DFT results

reactant complex of the gas-phase reaction Hf(N(CH3)2)3Cp + Si(NH2)4 → Hf(NHSi(NH2)3)(N(CH3)2)2Cp + HN(CH3)2, singlet; second reactant: a molecular model of an amino group; surface modeled: silicon nitride by ωB97X-D3(BJ) → S − S(separated reactants) at 298 K and 1 bar -254.8 J/(mol K), length of the extra hafnium-nitrogen bond connecting the two reaction partners 2.41 Å, Mayer bond order of the additional Hf–N bond between the two reactants 0.46, length of the extra nitrogen-silicon bond connecting the two reaction partners 1.98 Å, Mayer bond order of the additional N–Si bond between the two reactants 0.72, Hirshfeld charge of the first reactant fragment -0.06 e
amorphous In-Ga-Zn-O (In:Ga:Zn = 10:1:1), O atom (of a hydroxyl; neighbours In at 2.16 Å (which has 6 O), In at 2.16 Å (6 O), Zn at 2.39 Å (5 O); H at 0.985 Å; 0.98 Å from the defect) at interstitial H (charge +1; as a hydroxyl; nearest metals Zn at 2.2 Å, In at 2.5 Å, In at 2.6 Å, In at 2.7 Å and In at 2.9 Å) by LAK with a full core hole on r2SCAN geometries (remark: such values missed their lab check; a learned potential made the glass) → O K-edge onset energy relative to that of the same atom in the defect-free cell 2.49 eV, defect-induced shift of the same atom's O K-edge absorption centroid 1.10 eV
*AlFI → *AlF + *I on Al3Ta(110) (Al-terminated) by r2SCAN+rVV10//rev-vdW-DF2 (remark: this method puts whole depositions too far uphill) → energy of reaction with all species adsorbed separately 0.62 eV
SiCl3⁻ formation from Ta(SiCl3)Cl4 by gas-phase DEA with loss of neutral TaCl4 by r2SCAN-D4//ωB97X-D3(BJ) (remark: not checked against measurements) → thermodynamic energy threshold E_thr at 0 K -0.83 eV
Hf(NH2) + Cl⁺ + 2e⁻ channel in the electron ionization of gas-phase HfCl(NH2) by B2GP-PLYP-D3(BJ)//ωB97X-D3(BJ) (remark: not checked against measurements; the spin-orbit correction may lower a closed shell slightly too much) → thermodynamic energy threshold E_thr at 0 K 18.14 eV
single Ti atom on free-standing monolayer 1H-WS2 with one S of the top layer substituted by O, relaxed adsorption geometry, approach from above, periodic sheet of 81 atoms by r2SCAN+rVV10 → highest occupied molecular orbital (HOMO) energy with respect to the vacuum on the atom's side of the sheet -4.40 eV, bottom empty electronic level, measured from the vacuum level on the side where the atom sits -3.76 eV
fluorite CaF2, magnesium atom occupying a calcium lattice site (MgCa) by DD-RSH-CAM (remark: this charge state isn't settled) → shortest Mg–F bond length, q = +2 1.92 Å, off-centre displacement of the Mg atom at charge +2 0.60 Å, shortest Mg–F bond length, q = +1 2.01 Å, off-centre displacement of the Mg atom at charge +1 0.36 Å, shortest Mg–F bond length, q = 0 2.07 Å, off-centre displacement of the Mg atom at charge 0 0.04 Å
amorphous Ga-Zn-O with Ga:Zn = 1:5, Zn atom (bonded to 5 O; to 4 O without the defect; 3.83 Å from the defect) at an O vacancy holding one H (charge -1; as H on metal; the missing O was bonded to 4 Zn; nearest metals Zn at 1.8 Å, Zn at 1.8 Å, Zn at 2.2 Å, Zn at 2.7 Å and Zn at 3.3 Å) by r²SCAN (remark: such values missed their lab check; a learned potential made the glass; metals trap two of the electrons, and in HSE06 such forms are almost never as stable as charge +1) → QCC C_Q for Zn-67 21.1 MHz, asymmetry η_Q of the quadrupole coupling tensor 0.55
aqueous-phase ligand exchange equilibrium [Ti(H2O)6]³⁺ + NH3 ⇄ [Ti(NH3)(H2O)5]³⁺ + H2O by r2SCAN-D4/SMD//B3LYP-D4 with no outer waters (remark: the same calculation in ωB97M-V/SMD missed its lab check; the method's mean absolute error on like measurements is 8.8 log units) → decadic logarithm of the complexation constant at 25 °C 4.4
aqueous cleavage of the Si-O bond of Si(OH)2-O in the ring Si(OH)2O(Si(OH)2O)2 (a cluster model of strained SiO2) by OH⁻, 3 additional explicit H₂O, etchant at 1 mol L⁻¹, associative reaction path by B3LYP-D4/C-PCM (remark: this method missed its lab check) → rise in G at 25 °C evaluated between the same two points as the ωB97M-V barrier 71.8 kJ mol⁻¹
fluorite NiSi2(111)/NiSi2(111) interface (Si termination on both sides) with 8 × 10¹⁴ N atoms/cm², sequence given from the bottom, parallel close-packed rows, twinned leads by r²SCAN (remark: an idealized interface; a lower structure may exist) → σ_Bader(N) -18.9 e/nm²
gaseous CF3OO, name: trifluoromethylperoxyl radical by ωB97X-D3(BJ) → zero-point energy correction 0.563 eV, lowest normal-mode frequency (harmonic) 119 cm-1, ω_max (harmonic) 1330 cm-1
gaseous TeCl4, name: tellurium tetrachloride by binary-encounter-Bethe (BEB) theory on Hartree-Fock orbitals with an ωB97M-V threshold (remark: not checked against measurements) → electron collisional ionisation rate coefficient in a Maxwellian plasma with kT_e = 2 eV 2.7e-16 m³/s, electron collisional ionisation rate coefficient in a Maxwellian plasma with kT_e = 3 eV 2.7e-15 m³/s, electron collisional ionisation rate coefficient in a Maxwellian plasma with kT_e = 5 eV 2e-14 m³/s, electron collisional ionisation rate coefficient in a Maxwellian plasma with kT_e = 10 eV 1.1e-13 m³/s
clean α-Al2O3(0001) surface, surface Al atom (bonded to 3 O, and to C of the adsorbate; 0.2 Å above the adsorbate-free surface's top heavy atom) beside intact adsorbed CO, adsorbed at a surface density of 0.73 × 10¹⁴ per cm² by r2SCAN+rVV10 → bonded Al–O distance 1.70 Å, d(Al–C_ads) 2.15 Å
Ru(0001), with a quarter layer of O in hcp hollows (2×2), O atom (bonded to C) of intact adsorbed CO, coverage 0.99 per nm² by PBEsol ΔSCF on r2SCAN+rVV10 geometries (remark: not checked against measurements) → ΔBE(O 1s) vs. O bonded to C in CO(g) (adsorbate-free surface work function Φ added) -5.57 eV
Cu atom inserted into amorphous TiSi2O6, midgap Fermi level by r²SCAN (remark: not checked against measurements; a learned potential made the glass) → thermodynamically stable charge state 1 e
initially bare diamond(100), with symmetric dimers (2×1), after adsorbing 15.8 H per nm², removal of one surface atom as CH4(g), 1.01 nm² cell by r2SCAN+rVV10 (remark: not checked against measurements; an upper bound; r2SCAN+rVV10's magnetism here may be an artefact) → ΔE_rem (minimum over sites found, any ligands supplied by the surface) 8.74 eV
bare (110) face of tungsten, reaction Hf(NEtMe)4 → Hf(NEtMe)3* + NEtMe* (Hf(NEtMe)4 = tetrakis(ethylmethylamido)hafnium) at a full inhibitor layer of bis(dimethylamino)dimethylsilane (bound by SiMe2(NMe2)2 → SiC4H12N* + C2H6N*; 1.3 per nm²), lateral cell area 1.48 nm², under 10 Pa of gas by transition-state theory on rev-vdW-DF2//r2SCAN+rVV10 (remark: not checked against measurements; an unconfirmed saddle; the inhibitors move aside, over an unknown barrier; the product can fall back, so it assumes a further step that takes 1 s; the top may be a constrained point on the way into the layer; with estimated vibrations) → log10 of the net turnover frequency in s⁻¹ at 150 °C, neglecting competing reactions -37.8, log10 of the net turnover frequency in s⁻¹ at 250 °C, neglecting competing reactions -34.5, log10 of the net turnover frequency in s⁻¹ at 350 °C, neglecting competing reactions -32.2
diamond-cubic Ge (Fd-3m), Sn on Ge's site next to a vacancy of Ge, at the measured lattice, charge -2, atom: Ge with 3 Ge at 2.46 to 2.50 Å and 1 Sn at 2.85 Å, 2.3 Å from the defect by r²SCAN → QTAIM atomic charge of Ge in the ground state -0.08 e, shift in the QTAIM atomic charge of Ge from its value in the defect-free crystal -0.08 e
surface reaction SiH(CH3)2_ads → Si(CH3)2_ads + H_ads on single-crystal Cu(111) by rev-vdW-DF2 (remark: not checked against measurements) → energy of reaction with all species adsorbed separately 0.13 eV
single-atom Cl adsorbate on the Ni(111) facet by detailed balance with unit sticking on RPBE//rev-vdW-DF2 (remark: the same calculation in rev-vdW-DF2 missed its lab check on binding energies) → log10 k_des (s⁻¹) at 200 °C -17.5, log10 k_des (s⁻¹) at 300 °C -11.9, log10 k_des (s⁻¹) at 400 °C -8.0
gas-phase electron-impact dissociative ionization e + RhH(PF3) → RhH⁺ + PF3 + 2e by B2GP-PLYP-D3(BJ)//ωB97X-D3(BJ) (remark: not checked against measurements) → thermodynamic energy threshold E_thr at 0 K 10.82 eV
an O vacancy in amorphous In-Zn oxide (In:Zn = 2:1), mean over sites by HSE06 (remark: a learned potential made the glass; probably too shallow; leaves out levels buried in the valence band, so may be too shallow; some of its traps are shallow in r2SCAN, and may ionise in a larger cell) → ε_def − E_CBM (occupied Kohn-Sham level), q = 0 -0.80 eV
zincite (ZnO), manganese atom occupying a zinc lattice site (MnZn), M_tot = 3 μ_B at q = +2, M_tot = 4 μ_B at q = +1 by HSE06 (remark: such barriers missed their lab check, and real ones can be far lower) → height of the crossing point above the initial-state minimum in the configuration coordinate diagram, hole capture at q = +1 0.19 eV